Compound & Space group & Case & Theory & Remark & Result \\
\hline
unmodified ruthenium (0001) & - & ordered monolayer of the thiol C2H6S (R-SH → RS* + ½ H2, R = ethyl), coverage 3.97 molecules nm⁻², 1 per surface cell & rev-vdW-DF2 & this kind of calculation missed its lab check; such changes were mostly too negative & work-function modification Δϕ due to the coating -2.26 eV \\
a 2-atom Re cluster on graphene & - & unreacted with the surface & PBEsol & the same calculation in r2SCAN+rVV10 missed its lab check & energy of the heaped or upright form less the flat-lying form -0.57 eV \\
hydroxylated monoclinic HfO2(-111), with 2.3 terminal OH and 2.3 bridging OH per nm² & - & N atom (bonded to 2 C) of intact adsorbed 1,2,4-triazole, coverage 0.76 per nm² & r2SCAN ΔSCF on r2SCAN+rVV10 geometries & its lab check passed, but had no case like this & N 1s core-level binding energy (CLBE, from the surface's pre-adsorption vacuum level, aligned to one measured peak) 404.38 eV \\
antiparallel bilayer of GaSe in AbbA BaaB stacking & - & stacking sequence read from the bottom up, capital letters denote anions & HSE06 on r2SCAN+rVV10 geometries & not checked against measurements & VBM energy at 0.14 of the way from Γ to K, with the vacuum level above the slab set to zero -5.993 eV; layer-resolved VBM weight (layer 1, numbered bottom to top) 50 %; layer-resolved VBM weight (layer 2, numbered bottom to top) 50 %; Γ-point CB edge position vs. top vacuum level -3.513 eV; share of the CBM partial charge density in layer 1 from the bottom 50 %; share of the CBM partial charge density in layer 2 from the bottom 50 % \\
Ge–Si oxidation by HO₂⁻(aq) in SiGe modeled as the Ge(GeH₃)(SiH₃)(OH)-SiH₃ cluster & - & stepwise oxidation mechanism, 3 additional explicit waters, etchant concentration 1 mol/L & ωB97M-V/SMD//B3LYP-D4 & this method missed its lab check & electronic energy change on forming the reactant complex from the isolated reactants -45.6 kJ/mol; Eel(TS1, Si-O formation) − Eel(separated reactants) -34.4 kJ/mol; electronic energy of the first intermediate relative to the separated reactants (with the bond whole) -60.9 kJ/mol; Eel(TS2, Ge–Si cleavage) − Eel(separated reactants) -39.3 kJ/mol; electronic energy of the second intermediate relative to the separated reactants (with the bond broken and nothing in its place) -75.7 kJ/mol; electronic energy of the third transition state relative to the separated reactants (Ge-O forms and O-O breaks) -22.0 kJ/mol \\
Al (aluminum) & Fm-3m & freestanding (111) thin film (t = 1.84 nm), 8 monolayers & PBEsol on rescaled r2SCAN geometries & this method missed its lab check on elements' work functions & Φ 4.14 eV \\
shandite-type Rh₃Pb₂S₂ & - & structure optimized with r2SCAN & LAK + Boltzmann transport with a constant mean free path & not checked against measurements & relative resistivity change in a transverse magnetic field (orbital effect, averaged over three axes, B times mean free path of 100 T nm) 1.4 %; relative resistivity change in a transverse magnetic field (orbital effect, averaged over three axes, B times mean free path of 1000 T nm) 41 %; relative resistivity change from orbital motion in a longitudinal magnetic field, averaged over three axes at Bℓ = 100 T nm 0.88 %; relative resistivity change from orbital motion in a longitudinal magnetic field, averaged over three axes at Bℓ = 1000 T nm 27 % \\
(2×1)-reconstructed Si(100) carrying one H on every dimer atom & - & etch step H2O2(g) → H2O (near the surface, with no covalent bond to it) + O (on its neighbour Ge and a further Si), with the surface's Ge-Si parted (the first reaction of H2O2 near the Si-Ge back bond of (*Ge)(*Si)(*SiH)SiH; Ge in place of one of the site's Si neighbours), surface area of 1.18 nm² per cell & HSE06-D3(BJ)//r2SCAN+rVV10 with a ωB97M-V cluster correction & not checked against measurements & binding energy of the reactant on the surface before reaction (negative if bound) -0.27 eV; reaction energy from the separated reactants to the product -4.26 eV \\
second transition state in the aqueous cleavage of the Si-Si bond of SiH2(OH)-Si(GeH3)3 (a cluster model of SiGe) by water & - & 3 further explicit waters, in pure water, direct path with no adduct; at this point: H transfer & B3LYP-D4/C-PCM & - & Si-Si bond distance (bond to the leaving group) 4.802 angstrom; magnitude of the imaginary wavenumber 750 1/cm \\
the gas-phase dissociative electron attachment e⁻ + AlMe2(OCH2CF3) → AlMe(OCH2CF3)⁻ + CH3 & - & - & r2SCAN-D4//ωB97X-D3(BJ) & not checked against measurements & thermodynamic threshold (T = 0 K) 1.99 eV \\
InGaZnO₄ (amorphous, low density, 5.24 g/cm³) & - & Zn atom (bonded to 5 O; to 4 O without the defect; 2.72 Å from the defect) at interstitial H (charge +1; as a hydroxyl; nearest metals Ga at 2.5 Å, Zn at 2.7 Å, In at 2.9 Å, Ga at 3.0 Å and In at 3.0 Å) & r²SCAN & not checked against measurements; a learned potential made the glass; without the cell's charged background, about 0.2 eV higher per unit of positive charge; with the core hole its sign may differ & initial-state contribution to the Zn 1s binding energy shift from the average over Zn atoms in the defect-free film 0.32 eV; Zn 1s binding energy shift in the initial-state approximation, relative to the same atom without the defect 0.41 eV \\
β-gallium(III) oxide & - & Cu_Ga, charge +1, spin 3/2, on the Ga site with 6 O at a mean 2.00 Å, about Cs symmetry, nucleus: Ga with 4 O at 1.81 to 1.93 Å, 3.48 Å from the atom with the most spin, mean of 2 alike & r2SCAN on HSE06 geometries & the isotropic part lacks core polarization; in a test radical the isotropic part was over 25% off the all-electron value & isotropic hyperfine parameter a(⁶⁹Ga) -20.0 MHz; axial hyperfine coupling constant b of ⁶⁹Ga (with A∥ = a + 2b) 0.32 MHz \\